crystal, symmetry, theory, surface energy [J/m^2]
trigonal Sc2CoCuSn2(10-13), "P3m1, #156", r2SCAN+rVV10, 1.54